Calculated properties

Task: estimate the PBEsol result for WTaGe2Si2 (P4mm).
Answer: average DOS within approximately ±0.2 eV of the Fermi level 0.241 states/eV per atom, shear modulus (VRH average) 157.6 GPa, Young's modulus (Voigt–Reuss–Hill average) 372.0 GPa, stiffness matrix element C11 325.4 GPa, stiffness matrix element C12 141.2 GPa and stiffness matrix element C13 97.51 GPa

Q: What does PBE give for diamond-cubic Ge (Fd-3m)?
A: The average DOS within approximately ±0.4 eV of the Fermi level is 0.044 states/eV per atom.

Task: estimate the PET-OMat-S (machine-learned potential) result for HfTi2N3 (I4/mmm, no. 139).
Answer: frequency of the lowest Γ-point optical mode (negative values denote imaginary frequencies) 152.4 cm-1

Q: What does vdW-DF-cx give for NiAs-type SnCu (at 2 GPa) (remark: without LO-TO splitting)?
A: The highest phonon wavenumber at q = 0 (without LO–TO splitting) is 251 cm-1.

Task: estimate the r2SCAN result for calcium fluoride (CaF2) (Fm-3m, no. 225) (at 2 GPa).
Answer: directional harmonic mean hole mass ⟨1/mh*⟩⁻¹ 1.945 mₑ

Task: estimate the r2SCAN result for NiPtCu2 (I4/mmm).
Answer: frequency of the lowest Γ-point optical mode (negative values denote imaginary frequencies) 142.2 cm-1

Task: estimate the r2SCAN result for Nb4Si2CN (P-3m1).
Answer: frequency of the lowest Γ-point optical mode (negative values denote imaginary frequencies) 115.0 cm-1

Q: What does PBEsol give for Na3LiO2 (Pn-3m, no. 224) (remark: doubtful: the cell and its end members may not have kept one structure)?
A: The mixing enthalpy with respect to Fm-3m Li2O and Fm-3m Na2O is 91.40 meV/atom.

Task: estimate the PET-OMAD-S (machine-learned potential) result for β-tin (I4_1/amd, no. 141).
Answer: stiffness matrix element C44 17.01 GPa and Poisson's ratio from the Hill-averaged bulk and shear moduli 0.398
In experiments on Sn (I41/amd), the C44 is 22 GPa (single crystal, ultrasonic) and the Poisson's ratio is 0.33 (tetragonal, 298 K).

Q: What does MACE-MPA-0 (machine-learned potential) give for Ru4TiAl3 (Im-3m, no. 229)?
A: The transverse wave speed cT in a polycrystalline solid is 3.793 km s⁻¹ and the Debye temperature ΘD from the average sound velocity is 520.9 K.

Task: estimate the PBEsol result for ZrTi3N4 (Pm-3m, no. 221).
Answer: bulk modulus B 286 GPa

Task: estimate the rigid-ion Morse (force field) result for titanium orthosilicate (TiSiO4) (I-4m2, no. 119) (+1.2% uniaxial strain along [110]).
Answer: volume 10.2 Å^3/atom